Calculated properties

compound, space group, case, method, remark, result
PtTiSiGe(010) slab, Pmc2₁, film thickness 19.6 Å, r²SCAN, -, "near-Fermi-level density of states (DOS, window half-width ≈ 0.2 eV) 0.587 states/eV per atom"
W₃Ti(010) slab, Cmmm, film thickness 4.5 Å, GGA-PBE, -, "near-Fermi-level density of states (DOS, window half-width ≈ 0.2 eV) 1.425 states/eV per atom"
NbW4, I4/mmm, "(110) surface, 6.7 Å film", GGA-PBEsol, -, "near-Fermi-level density of states (DOS, window half-width ≈ 0.2 eV) 0.970 states/eV per atom"
Cu2Sb-type manganese aluminum germanide(100) slab, P4/nmm, film thickness 7.7 Å, GGA-PBEsol, -, "near-Fermi-level density of states (DOS, window half-width ≈ 0.2 eV) 0.642 states/eV per atom; electron spin polarization in an energy window around EF -10.12 %; maximum local spin moment 2.592 μB"
In₄GaAs₂Bi₃(100) slab, I4̄m2, film thickness 9.2 Å, DFT-LDA, doubtful, "near-Fermi-level density of states (DOS, window half-width ≈ 0.2 eV) 0.075 states/eV per atom"
fcc copper(111) slab, -, film thickness 22.6 Å, BLYP, -, "near-Fermi-level density of states (DOS, window half-width ≈ 0.2 eV) 0.304 states/eV per atom"
Ga₂Sc₂Mg(100) slab, P4/mbm, film thickness 7.2 Å, DFT-LDA, -, "near-Fermi-level density of states (DOS, window half-width ≈ 0.2 eV) 0.975 states/eV per atom"
GaTiSb, Fdd2, -, DFT-LDA, -, "near-Fermi-level density of states (DOS, window half-width ≈ 0.2 eV) 0.407 states/eV per atom"